Calculated properties

When Zr2Au4Cd3 in P-3m1 is calculated with PBEsol, the C33 is 195.8 GPa, the C44 is 28.94 GPa, the Hill-averaged Poisson ratio is 0.383, the longitudinal wave velocity of the polycrystalline aggregate is 3.669 km/s, the shear sound speed (polycrystalline) is 1.598 km/s and the elastic Debye temperature θ_D is 201.9 K.
When CoPd4In3 in P2/m, no. 10 ((001) biaxial strain, ε = +0.8%) is calculated with PBEsol, the magnetic moment per atom is 0.00 μB/atom.
We ran revTPSS on Si5C in P2/m, no. 10 ((001) biaxial strain, ε = -1.5%) and found that its DOS within ~0.4 eV of E_F is 0.120 states/eV per atom.
We ran PBEsol+DMFT on Fe3NiSi4 in R3, no. 146 and found that its calculated E_gap is 0.00 eV.
When Na2TlInCl4 in Imma is calculated with PET-MAD-S 1.6 (machine-learned potential), the Hill shear modulus is 10.75 GPa, the Hill-averaged Young's modulus is 27.98 GPa, the Hill-averaged Poisson ratio is 0.301, the longitudinal wave velocity of the polycrystalline aggregate is 3.133 km/s, the shear sound speed (polycrystalline) is 1.671 km/s and the elastic Debye temperature θ_D is 184.5 K.
When PdNiSn in P4/nmm, no. 129 is calculated with HSE06, the min. optical phonon freq. at Γ (imag. as negative) is 58.02 1/cm.
When YMn2SnSi in I4mm, no. 107 is calculated with PBEsol (remark: not the ground state), the E_f is -0.41 eV per atom.
When PdCo2Sn2 in Pmma, no. 51 is calculated with PBEsol, the DOS within ~0.2 eV of E_F is 0.714 states/eV per atom, the spin polarization P close to the Fermi level is -6.16 % and the largest local magnetic moment (spin contribution) is 0.453 Bohr magnetons.